First-principles data

| compound | system | theory | remark | result |
|---|---|---|---|---|
| NH2 adsorbed on Ru(0001) precovered with 1.3 dmpd per nm² | 1.59 nm² cell, dmpd: 2,4-dimethylpentadienyl | RPBE//rev-vdW-DF2 | the same calculation in rev-vdW-DF2 missed its lab check on clean surfaces | energy of formation from NH$_3$(g) and H$_2$(g) -0.06 eV |
| atomic H adsorbed on Mo(110) precovered with 1.8 CH2CHCHCH2 per nm² | 1.12 nm² cell | rev-vdW-DF2 | this method missed its lab check on clean surfaces | reaction energy of formation from gaseous H$_2$ -0.82 eV; adsorption energy difference from the bare surface (positive if weaker) -0.12 eV |